Calculated properties

clean Si(100)-p(2×2) with buckled dimers, surface Si atom (bonded to 3 Si, and to C of the adsorbate; 0.2 Å below the adsorbate-free surface's top heavy atom) beside reacted AlMeCl2 (split into AlCl2 (on Si) and CH3 (on Si)), coverage 0.85 per nm² by r2SCAN+rVV10 (remark: other products may be lower) -> min. Si-Si bond distance 2.37 Å, maximum Si–Si bond length 2.42 Å, Si–C bond length to the adsorbate 1.88 Å
bare (001) surface of C54-TiSi2, surface Si atom (bonded to 3 Si and 4 Ti, and to Al of the adsorbate; 0.4 Å below the adsorbate-free surface's top heavy atom) beside intact adsorbed AlCl3, coverage 0.64 per nm² by r2SCAN+rVV10 (remark: the thin slab distorts; the surface is metastable, as it has a lower form; at best metastable, as a reacted form is lower; a bond of the surface opens) -> min. Si-Si bond distance 2.34 Å, maximum Si–Si bond length 2.37 Å, d_min(Si–Ti) 2.53 Å, maximum Si–Ti bond length 2.96 Å, Si–Al bond length to the adsorbate 2.56 Å